compound	space group	system	functional	remark	result
Fe2CoNi	P4/mmm	-0.5% equibiaxial strain in (100)	DFT (PBEsol)	-	unit cell dimension c 5.280 Å; density 8.683 g/cm^3; avg. NN distance rNN 2.427 Å; distance from cobalt to the closest atom in its first coordination shell 2.426 Å; distance from cobalt to the furthest atom in its first coordination sphere 2.904 Å; strain perpendicular to the (100) plane 0.992 %
PbRuO4	P-421m	-3% biaxial strain in the (100) plane	DFT (PBEsol)	-	unit cell dimension c 6.446 Å; density 8.528 g/cm^3; avg. NN distance rNN 1.963 Å; distance from ruthenium to the closest atom in its first coordination shell 1.909 Å; distance from ruthenium to the furthest atom in its first coordination sphere 1.989 Å; strain perpendicular to the (100) plane 3.742 %
Cs2Zn3ZrF12	R-3m	-	DFT (r2SCAN)	doubtful	unit cell dimension c 19.34 Å; distance from zinc to the furthest atom in its first coordination sphere 2.157 Å
HfMo2N3	P-6m2	+3% equibiaxial strain in (10-10)	DFT (PBE)	-	unit cell dimension c 17.68 Å; density 10.24 g/cm^3; avg. NN distance rNN 2.229 Å; distance from molybdenum to the closest atom in its first coordination shell 2.210 Å; distance from molybdenum to the furthest atom in its first coordination sphere 2.254 Å; strain perpendicular to the (10-10) plane -1.849 %
CoNiSi4	R-3m	-2.4% equibiaxial strain in (11-20)	DFT (PBE)	-	unit cell dimension c 36.50 Å; density 5.045 g/cm^3; avg. NN distance rNN 2.264 Å; distance from silicon to the closest atom in its first coordination shell 2.229 Å; distance from silicon to the furthest atom in its first coordination sphere 2.685 Å; strain perpendicular to the (11-20) plane 1.824 %
Mg5Zn2O7	R-3m	under uniaxial strain of -0.75% in the [11-20] direction	DFT (PBEsol)	-	unit cell dimension c 51.22 Å; density 4.590 g/cm^3; avg. NN distance rNN 2.099 Å; distance from magnesium to the closest atom in its first coordination shell 2.089 Å; distance from magnesium to the furthest atom in its first coordination sphere 2.118 Å; strain averaged over the two transverse directions 0.173 %
Li4NbO4	I4/m	under uniaxial strain of +1.5% in the [100] direction	DFT (PBE)	-	unit cell dimension c 3.284 Å; density 3.121 g/cm^3; avg. NN distance rNN 1.948 Å; distance from oxygen to the closest atom in its first coordination shell 1.943 Å; distance from oxygen to the furthest atom in its first coordination sphere 2.090 Å; strain averaged over the two transverse directions -0.489 %
NbSiC2	P3m1	-	DFT (PBEsol)	doubtful	unit cell dimension c 10.92 Å